Calculated properties

| Compound | Case | Theory | Remark | Result |
|---|---|---|---|---|
| pair of neutral Li and Cs atoms in vacuum | lowest-energy electronic solution found, vs. two non-interacting atoms | scalar-relativistic PBE0 | not checked against measurements | energy relative to the separated atoms at R = 0.1 Å 10931.6 eV; energy relative to the separated atoms at R = 0.125 Å 7568.3 eV; energy relative to the separated atoms at R = 0.15 Å 5540.8 eV; energy relative to the separated atoms at R = 0.2 Å 3282.3 eV; energy relative to the separated atoms at R = 0.25 Å 2078.7 eV; energy relative to the separated atoms at R = 0.3 Å 1381.5 eV |
| pair of neutral P and Cd atoms in vacuum | lowest-energy electronic solution found, vs. two non-interacting atoms | scalar-relativistic ωB97M-V | not checked against measurements | energy relative to the separated atoms at R = 0.6 Å 773.5 eV; energy relative to the separated atoms at R = 0.7 Å 475.7 eV; energy relative to the separated atoms at R = 0.8 Å 290.4 eV; energy relative to the separated atoms at R = 0.9 Å 176.7 eV; energy relative to the separated atoms at R = 1 Å 110.0 eV; energy relative to the separated atoms at R = 1.1 Å 70.26 eV |